Simulation summary

| formula | case | functional | remark | result |
|---|---|---|---|---|
| adlayer of acac on Si-terminated NiSi2(111) | 1.54 nm² cell, acac: acetylacetonate | optB88-vdW//rev-vdW-DF2 | not checked against measurements | ΔEf per adsorbate at θ = 0.7 nm⁻² (ref. CH4(g), H2O(g), H2(g)) 3.77 eV; ΔEf per adsorbate at θ = 1.3 nm⁻² (ref. CH4(g), H2O(g), H2(g)) 3.76 eV; ΔEf per adsorbate at θ = 2.0 nm⁻² (ref. CH4(g), H2O(g), H2(g)) 3.74 eV; ΔEf per adsorbate at θ = 2.6 nm⁻² (ref. CH4(g), H2O(g), H2(g)) 3.75 eV; ΔEf per adsorbate at θ = 4.6 nm⁻² (ref. CH4(g), H2O(g), H2(g)) 4.19 eV; ΔEf per adsorbate at θ = 5.2 nm⁻² (ref. CH4(g), H2O(g), H2(g)) 4.46 eV |
| an adlayer of atomic O on Si-terminated NbSi2(10-12) | 1.53 nm² cell | optB88-vdW//rev-vdW-DF2 | not checked against measurements | mean formation energy per adsorbate at 0.7 per nm², against O2(g) -4.00 eV |
| B-covered Co(0001) surface (atomic B adlayer) | slab cell with a surface area of 0.85 nm² | optB88-vdW//rev-vdW-DF2 | not checked against measurements; the surface itself rearranges; lies above a mixture of thinner and denser layers in rev-vdW-DF2 | average formation energy per adsorbed species at 16.5 per square nanometre, relative to BH3 and H2 in the gas phase -0.95 eV; average formation energy per adsorbed species at 18.8 per square nanometre, relative to BH3 and H2 in the gas phase -0.95 eV |
| CHC-covered Rh(111) | slab cell with a surface area of 1.01 nm² | rev-vdW-DF2 | the surface itself rearranges | average formation energy per adsorbed species at 4.0 per square nanometre, relative to CH4 and H2 in the gas phase 2.53 eV; average formation energy per adsorbed species at 5.0 per square nanometre, relative to CH4 and H2 in the gas phase 2.65 eV; average formation energy per adsorbed species at 6.0 per square nanometre, relative to CH4 and H2 in the gas phase 2.72 eV; average formation energy per adsorbed species at 7.0 per square nanometre, relative to CH4 and H2 in the gas phase 2.85 eV; average formation energy per adsorbed species at 7.9 per square nanometre, relative to CH4 and H2 in the gas phase 3.07 eV; average formation energy per adsorbed species at 8.9 per square nanometre, relative to CH4 and H2 in the gas phase 3.22 eV |